- Si at the Ir(111)/TiN(001) coincidence interface, site of lowest segregation energy, one solute atom per 1.02 nm², near-coincidence match of 16:11 surface cells, in-plane rotation 4.3°, misfit accommodated by straining TiN 3.6% and 0.3%: r2SCAN (remark: an idealized interface, with no sites tried inside the TiN) distance between the silicon solute and its closest iridium neighbor 2.45 Å, distance between the silicon solute and its closest titanium neighbor 2.93 Å, distance between the silicon solute and its closest nitrogen neighbor 3.01 Å, Si solute charge from Bader analysis 1.07 e, V_Voronoi of the Si solute 14.0 Å^3